Simulation summary

r²SCAN gives an O atom (bonded to 1 In and 2 Ga; 3.13 Å from the defect) at interstitial H (charge +1; as a hydroxyl; nearest metals Ga at 2.4 Å, Zn at 2.5 Å, In at 2.7 Å, Ga at 2.8 Å and In at 3.1 Å) in amorphous InGaZnO4 (remark: not checked against measurements; a learned potential made the glass; without the cell's charged background, about 0.2 eV higher per unit of positive charge; with the core hole its sign may differ) an initial-state contribution to the O 1s binding energy shift from the average over O atoms in the defect-free film of 0.46 eV and an initial-state oxygen 1s core-electron binding energy minus that of the same atom without the defect of 0.04 eV.